{"formula": "spinel Yb2FeS4", "xc": "DFT (r2SCAN)", "computed E_gap [eV]": 0.00}
{"formula": "ordered Sr0.25Ca0.75Pd", "sg": "P4/mmm", "xc": "DFT (r2SCAN)", "computed E_gap [eV]": 0.00}
{"formula": "Co1 S5 Ta2", "sg": "Cmcm", "xc": "hybrid DFT (HSE06)", "computed E_gap [eV]": 0.25}
{"formula": "TlTbW2O8", "sg": "C2/c", "xc": "hybrid DFT (HSE06)", "remark": "4f levels left out", "computed E_gap [eV]": 4.22}
{"formula": "Cu1 Hf1 Li1 Se3", "sg": "P21/m", "xc": "hybrid DFT (HSE06)", "computed E_gap [eV]": 1.01}
{"formula": "As1 La3 S6", "sg": "Cmc21", "xc": "hybrid DFT (HSE06)", "computed E_gap [eV]": 2.63}
{"formula": "Ni5 Pt1", "sg": "P4/mmm", "xc": "hybrid DFT (HSE06)", "computed E_gap [eV]": 0.00}
{"formula": "ReO3-type MoO3", "sg": "Pm-3m", "measured": "MoO3 (Pnma): band gap 2.9 eV", "xc": "DFT (r2SCAN)", "computed E_gap [eV]": 0.19}
{"formula": "ordered Rb0.5K0.5AgPo", "sg": "P-3m1", "xc": "hybrid DFT (HSE06)", "computed E_gap [eV]": 0.45}
{"formula": "Al2 Au8 Zn1", "sg": "P-1", "xc": "hybrid DFT (HSE06)", "computed E_gap [eV]": 0.00}
{"formula": "InH2", "sg": "P1", "xc": "hybrid DFT (HSE06)", "computed E_gap [eV]": 0.00}
{"formula": "Al1 Ga1 Si2 Sr3", "sg": "Imm2", "xc": "DFT (r2SCAN)", "computed E_gap [eV]": 0.00}
{"formula": "Br1 La1 Te1", "sg": "Pnma", "xc": "hybrid DFT (HSE06)", "computed E_gap [eV]": 1.33}
{"formula": "Ce3 N8 Pm4 Y1", "sg": "R-3m", "xc": "hybrid DFT (HSE06)", "remark": "4f levels left out", "computed E_gap [eV]": 0.00}
{"formula": "Br2 Ca2 Cu3 O4", "sg": "I4/mmm", "xc": "hybrid DFT (HSE06)", "computed E_gap [eV]": 2.79}
{"formula": "ordered BaIn2Sn1.5Ge0.5", "sg": "P-4m2", "xc": "hybrid DFT (HSE06)", "computed E_gap [eV]": 0.00}